Calculated properties

Crystal	Space group	Case	Functional	Remark	Result
MnPt3O8	-	neutral O vacancy (next to 1 Mn and 2 Pt) in a sheet, 36-atom cell	r2SCAN+rVV10	not the ground state	ionization energy 7.42 eV
Sb2SeS3	Cm	-	HSE06+D3	-	theoretical Eg 1.72 eV
MgCd7Si4	P-43m	-	SCAN	-	formation enthalpy 0.18 eV/atom
NiBiF5	C2/c	Pb substituting for Bi, 1 in 4	HSE	not the ground state; doubtful: the cell isn't fully relaxed	substitutional energy 1.71 eV
Ag3Al	-	(11-20) film, about 9 Å thick, with Au for the outermost Ag	r²SCAN	-	average DOS within approximately ±0.2 eV of the Fermi level 0.284 states/eV per atom
KGaSb4	No. 62	Si dopant on a Ga site, 1 in 8	r²SCAN	-	a-axis lattice constant 10.44 Å; unit-cell edge length b 4.292 Å; c lattice constant 17.89 Å; mean dopant–neighbour distance over the 4 closest atoms 2.615 Å; relative change in volume per atom -0.147 %
La2SbO2(101) slab	No. 139	11.5 Å film	SevenNet-l3i5 (machine-learned potential)	-	surface energy 0.65 J/m²
Ti2Sn	No. 139	-	r²SCAN	-	a-axis lattice constant 3.471 Å; c lattice constant 9.078 Å; density ρ 6.513 g/cc; mean NN distance 2.867 Å; separation of the closest pair of atoms 2.850 Å
ZrAgAl	Cmcm	(110) surface, 9.1 Å film	HISS	-	average DOS within approximately ±0.2 eV of the Fermi level 0.513 states/eV per atom
SrMnNiGe2	No. 119	-	HSE	-	net magnetic moment μ 0.71 Bohr magnetons per atom
CuHg2BSeS3	No. 1	-	vdW-DF-cx	doubtful: it includes the strain energy of another functional's geometry	CuHg2BS4–CuHg2BSe4 mixing energy (I-4 endmembers as reference) -1.251 meV per atom
monoclinic InVO4	C2/m	Zr substituting for In (site 2 of 2), 1 in 4	r²SCAN	-	substitutional energy -4.46 eV